{"compound": "ordered Ge₀.₅Sn₀.₅O₂", "space_group": "Cmmm", "system": "(010)-oriented surface, 10.0 Å thick film", "method": "DFT (PBE)", "computed lowest direct band-gap energy E_dir [eV]": 0.885}
{"compound": "ZnIr₂B₂", "space_group": "I4/mmm", "system": "Au_Zn defect, on 1 of 5 sublattice sites", "method": "DFT (PBEsol)", "lattice parameter along the a axis [Å]": 2.952, "c [Å]": 12.90, "mean dopant–neighbour distance over the 12 closest atoms [Å]": 2.780, "relative change in mean atomic volume [%]": 2.072}
{"compound": "Zn₂Cd₂SSe₃", "space_group": "Pm", "method": "Stillinger-Weber (force field)", "incompressibility [GPa]": 65}
{"compound": "ordered Al₀.₅Ga₀.₅P", "space_group": "P4̄m2", "method": "rSCAN", "maximum zone-centre phonon frequency ω_max of the modelled cell [cm-1]": 439.4, "mixing enthalpy with respect to F4̄3m AlP and F4̄3m GaP [meV/atom]": 2.461}
{"compound": "HgCdSeTe", "space_group": "P3m1", "system": "(112̄0)-oriented surface, 9.1 Å thick film", "method": "DFT-LDA", "computed bandgap energy [eV]": 0.9}
{"compound": "Rb3As5O9", "space_group": "P31m", "system": "neutral O vacancy (2-fold site), 34-atom cell", "method": "DFT (PBEsol)", "mean radial shift ⟨Δr⟩ of the defect's first neighbours (negative if inward) [Å]": -0.308, "largest atomic shift in the host crystal [Å]": 0.313}
{"compound": "zinc-blende CdO", "system": "(110)-oriented surface, 7.2 Å thick film", "method": "DFT (PBEsol)", "E_vac − E_VBM [eV]": 5.8}
{"compound": "GaS", "space_group": "R3̄m", "system": "2D sheet, 2-layer stack", "method": "HSE06@PBE", "E_vac − E_VBM [eV]": 6.4, "experiment": "GaS (P63/mmc): ionisation energy 6.5 eV"}
{"compound": "InCdScO₄", "space_group": "R3m", "system": "Zr_In defect, on 1 of 4 sublattice sites", "method": "DFT (r2SCAN)", "computed max. energy gap near EF [eV]": 1.942, "computed electronic gap between occupied and empty levels [eV]": 0.000}
{"compound": "TaS2", "space_group": "R-3m", "system": "neutral S vacancy (site 1 of 2), 24-atom cell, S-rich", "method": "PBE+D3(BJ)", "energy of formation [eV]": 3.4}
{"compound": "InGaSe2", "space_group": "P-3m1", "system": "sheet, 2 layers", "method": "rev-vdW-DF2", "E_vac − E_VBM [eV]": 5.7}
{"compound": "fluorite-type LuH₂", "space_group": "Fm3̄m", "system": "neutral V_Lu defect, Lu-rich environment, 24 atoms per supercell", "method": "vdW-DF-C09", "remark": "doubtful: it includes the strain energy of another functional's geometry", "energy of formation [eV]": 3.7}